Sr3Sn in Pnma, #62 was studied in r²SCAN, where its magnetic moment equals 0.00 Bohr magnetons per atom.

Mg2In3 in Cmmm, #65 was studied in r²SCAN+rVV10, where its computed band gap equals 0.00 eV.

Gd8Si4O19 (10-2) in P21, #4 was studied in r²SCAN, where its γ_surf equals 0.89 J m-2.

Within r²SCAN+rVV10, Sr6Ca2As2Te5 in R-3m, #166 is found to have a ρ of 4.43 g cm⁻³, an energy above the convex hull of competing phases of 1 meV atom⁻¹ and a cohesive energy E_c of 4.14 eV atom⁻¹.